With r2SCAN with a full core hole, we obtain for an O atom (of a hydroxyl; neighbours Zn at 2.03 Å (which has 5 O), In at 2.11 Å (6 O), Zn at 2.23 Å (6 O); H at 0.967 Å; 0.97 Å from the defect) at interstitial H (charge +1; as a hydroxyl; nearest metals Zn at 2.4 Å, In at 2.4 Å, Zn at 2.5 Å, Zn at 2.7 Å and Zn at 2.7 Å) in amorphous 1:3:2 indium-gallium-zinc oxide (1 eV broadening, energies calibrated against the measured ZnO peak) (remark: not checked against measurements; a learned potential made the glass) an O K-edge absorption cross section at the 1st of 3 peaks of 1.27 Mb, an O K-edge absorption cross section at the 2nd of 3 peaks of 0.99 Mb and an oxygen K-edge X-ray absorption cross section at peak 3 of 3 of 0.85 Mb. With r2SCAN+rVV10, we obtain for polar o-Hf0.5Zr0.5O2 with 6.25% of the cations replaced by Ce (at zero stress, one Hf15Zr15Ce2O64 SQS realization, spatially uniform switching, roles of polar and spacer layers exchanged) (remark: another path to the same state is lower) a volume per cation at the transition state of 36.29 Å3 and a calculated energy gap (at the transition state) of 2.49 eV. With transition-state theory on HSE06-D3(BJ)//r2SCAN+rVV10, we obtain for the etch step CF3I(g) → CF3 (on 1 O and 2 Sr) + I (on 2 Sr) (CF3I breaking its C-I bond) on pristine tetragonal SrTiO3(001) with SrO termination (in-plane supercell area: 1.21 nm2) (remark: not checked against measurements) a log10 r (r in s⁻¹ per free site) from the gas phase at 1 Torr, 250 °C of -7.5, a log10 r (r in s⁻¹ per free site) from the gas phase at 1 Torr, 600 °C of -3.6, a log10 of the rate constant (s⁻¹) from the adsorbed state at 25 °C of -20.6, a log10 of the rate constant (s⁻¹) from the adsorbed state at 250 °C of -6.2 and a log10 of the rate constant (s⁻¹) from the adsorbed state at 600 °C of 1.4. With HSE06 on r2SCAN geometries, we obtain for an In atom (bonded to 6 O at 2.05 to 2.39 Å) in amorphous 3:2:1 indium-gallium-zinc oxide (defect-free, melt-quenched sample 1) (remark: such values missed their lab check, which had only other elements; a learned potential made the glass) a C_Q(¹¹⁵In) of -232 MHz. Calculations on the etch step *Hf + *OH + HF(g) → *Hf-F + H2O(g) (HF turning OH into H2O) on hydroxylated monoclinic HfO2(-111) with 2.3×10¹⁴ terminal and 2.3×10¹⁴ bridging OH/cm² (in-plane supercell area: 1.31 nm2) with rev-vdW-DF2//r2SCAN+rVV10 (remark: not checked against measurements; a barrierless path may exist; a higher saddle may lie on the way; a lower path may exist; the saddle covers only a later part of the step; the saddle covers only part of the step) yield a reverse barrier from the adsorbed products of 0.06 eV. Calculations on the Σ3 (22-1)/(001)[1-10] asymmetric tilt grain boundary in fcc Ir with r²SCAN yield a minimum Ir-Ir distance of 2.59 Å. Calculations on CH2 adsorbed on Rh(211) with optB88-vdW//rev-vdW-DF2 (remark: the same calculation in rev-vdW-DF2 missed its lab check) yield a ΔE_form (ref. CH4(g) and H2(g)) of 0.52 eV. With r2SCAN+rVV10, we obtain for Hf/1T-PtS2 monolayer with one upper-face S monovacancy (one Hf atom, no substrate) (where the adatom comes to rest after approaching the upper face) (remark: this method missed its lab check) a signed height from the midplane of the layer, positive above of 1.32 Å. With B3LYP-D4/C-PCM, we obtain for the intermediate in the aqueous cleavage of the Ge-O bond of Ge(OH)3-OSiH3 (a cluster model of SiGe's oxide) by H2PO4⁻ (3 further explicit waters, etchant at 1 mol/L, associative path; at this point: adduct) an interatomic distance r(Ge-O) for the bond to the departing group of 1.874 Å. Calculations on the aqueous cleavage of the In-O bond of In(OH)2(H2O)-OIn(OH)2(H2O) (a cluster model of In2O3) by oxalic acid (microsolvated by 3 extra waters, 1 mol/L etchant, metal binds the entering ligand first) with ωB97M-V/C-PCM//B3LYP-D4 (remark: this method missed its lab check; the change with temperature is unreliable; rough, as its top isn't a saddle; the metal has fewer neighbors than in many solids, so may react far more easily than its film; the metal may hold too few waters; ωB97M-V's barriers on metals are below measured ones; forms with a further bridge, which can be much lower, were left out) yield a log10 of the pseudo-first-order Eyring rate constant per bond in s⁻¹ at 80 °C and 1 mol/L etchant of 2.1. Calculations on the gas-phase dissociation ZrCl4(NCMe)⁺ → ZrCl4 + MeCN⁺ (NCMe: acetonitrile) with ωB97M-V//ωB97X-D3(BJ) (remark: not checked against measurements) yield a dissociation energy D_0 of 2.94 eV. Calculations on one additional H atom incorporated in an amorphous TaN matrix (in one cell, at the most stable site, with nearby atoms Ta 1.86, Ta 1.92, N 2.23 Å away) with r²SCAN (remark: a learned potential made the glass) yield a H vibrational frequency (frozen host, lowest of three modes) of 846 cm⁻¹, a median of the three hydrogen vibration frequencies in the frozen-host approximation of 1285 cm⁻¹ and a vibrational frequency ν_max of H (highest of 3 modes, fixed host) of 1554 cm⁻¹. With PBE0-D3(BJ) on r2SCAN+rVV10 geometries, we obtain for the reaction Si-H + H2 → Si-H + H2 of one molecule with one Si-H bond in hydrogenated amorphous silicon nitride (SiN:H) with 20% H (modelled as Si44N62H26) (at one 1.48 Å bond picked as typical, with the attacked Si bonded to 1 H and 3 N, and the leaving H to 1 Si) (remark: barely checked against measurements; the glass is a bond-switching model; other bonds change too; probably about 0.2 eV too low, to judge by coupled cluster on molecules) a transition-state energy relative to the gas-phase molecule and pristine glass of 2.45 eV and a reaction barrier measured from the molecule's most stable state beside the bond of 2.54 eV. With r2SCAN+rVV10, we obtain for one HCl molecule in amorphous organosilicate dielectric (SiCOH) averaging 0.67 methyl groups per silicon atom (simulated as Si27C18O45H54) (static geometry at the minimum-energy site of one simulation cell, centre 2.92 Å from the closest atom of the guest-free glass, closest contact H···O = 1.91 Å) (remark: the glass is a bond-switching model) a highest harmonic eigenfrequency of the guest with the glass immobilised of 2630 cm⁻¹, a 2nd highest harmonic vibrational wavenumber of the guest in the rigid glass of 540 cm⁻¹, a 3rd highest harmonic vibrational wavenumber of the guest in the rigid glass of 420 cm⁻¹, a 4th highest harmonic frequency from the guest-only partial Hessian of 90 cm⁻¹, a 5th highest harmonic frequency from the guest-only partial Hessian of 50 cm⁻¹ and a 6th highest harmonic frequency from the guest-only partial Hessian of 30 cm⁻¹. Calculations on adsorbed cyclo-CCH2CH(O)CHCHCH on the (110) surface of molybdenum with optB88-vdW//rev-vdW-DF2 (remark: the same calculation in rev-vdW-DF2 missed its lab check) yield a formation energy relative to H2O(g), CH4(g) and H2(g) of 3.91 eV. Calculations on the gas-phase reaction Ir(CO)4 → Ir(CO)3 + CO with a collision-limit estimate on CCSD(T)//PBE0-D3(BJ) (remark: not checked against measurements) yield a log10(k∞,max/s⁻¹) at 200 °C of 5.7, a log10(k∞,max/s⁻¹) at 300 °C of 7.9 and a log10(k∞,max/s⁻¹) at 400 °C of 9.5. With r²SCAN, we obtain for an O atom (bonded to 3 Ga; 3.39 Å from the defect) (the lower in coupling of 2 such) at an O vacancy (charge 0; the missing O was bonded to 3 Ga; nearest metals Ga at 1.7 Å, Ga at 1.9 Å, Ga at 3.1 Å, Ga at 3.2 Å and Ga at 3.7 Å) in Ga2O3 with an amorphous structure (remark: such values missed their lab check; a learned potential made the glass; includes a lasting rearrangement of the glass) a ¹⁷O quadrupole coupling C_Q (eQV_zz/h) of 4.94 MHz and an EFG tensor asymmetry of 0.72. Calculations on amorphous solid Ta36Al24N40 (melt-and-quench method) with r2SCAN on PBEsol geometries (remark: a learned potential made the glass) yield a D(EF) of 0.30 states/(eV atom). With HSE06-D3(BJ)//r2SCAN+rVV10, we obtain for the reaction Ga* + 3 F* + 2 Ga(NMe2)3(g) → Ga vacancy + 3 GaF(NMe2)2(g) at a top Ga atom (originally bonded to 5 F) on GaF3(01-12) slab at its fivefold-coordinated site (in-plane supercell area: 2.01 nm2) (remark: r2SCAN+rVV10 missed its lab check on which materials etch) an overall reaction energy, normalised to the number of atoms removed of 3.54 eV. Calculations on GaMe3 adsorbed on bare rutile SnO2(110) (adsorbed as the whole molecule, 0.78 per square nanometre) with r2SCAN+rVV10 (remark: at best metastable, as a reacted form is lower in r2SCAN+rVV10) yield a deformation energy of the surface of 0.14 eV, an adsorbate distortion energy of 0.28 eV, an interaction energy between the deformed adsorbate and the deformed surface of -1.67 eV and a non-local van der Waals contribution to the adsorption energy of -0.41 eV. With r2SCAN + T-matrix and Boltzmann transport, we obtain for the O vacancy in rutile GeO2 in No. 136 (charge state +2, free-carrier scattering neglected, defect concentration 1 × 10²⁰ cm⁻³, T = 300 K, RTA) (remark: this method missed its lab check on dopants that give free carriers; the defect's scattering is probably a little low; a lower structure may have been missed; this charge state may not be the stable one) a vibrational frequency below which modes carry 50% of the phonon heat flux of 3.6 THz and a phonon MFP Λ at κ_cum/κL = 50% of 67 nm. With optB88-vdW//r2SCAN+rVV10, we obtain for the reaction Mo(C6H6)2 → C12H11Mo* + H* (by C-H scission) at a full inhibitor layer of acetylacetone (enol) (bound by Hacac → C5H7O2* + ½ H2; 2.7 per nm²), less one molecule per cell, on pristine W(110) (1.48 nm² periodic slab model) (remark: not checked against measurements; a spectator ligand has slipped on or left its metal; a structure isn't fully relaxed; other bonds change too) an ETS − E(separated reactants) of -1.23 eV, a change in transition-state energy due to the inhibitor (inhibited − uninhibited, most favorable site on each) of 1.64 eV and a ΔEr for forming the adsorbed products from the non-interacting reactants of -2.03 eV. Calculations on gaseous CoBr(CO)2 (name: bromodicarbonylcobalt) with CCSD(T)//ωB97X-D3(BJ) (remark: not checked against measurements) yield a vertical IE of 8.92 eV, an adiabatic ionisation potential (AIP) of 8.63 eV, a vertical EA of 1.53 eV, an electron affinity E(optimized neutral) − E(optimized anion) of 2.09 eV and an E(neutral) − E(anion) at the anion's equilibrium geometry of 2.22 eV. Calculations on arsenic incorporated on the nitrogen sublattice (AsN) in cubic BN in No. 216 (uncharged) with r²SCAN yield an isotropic on-site force constant of As of 51.4 eV/Å².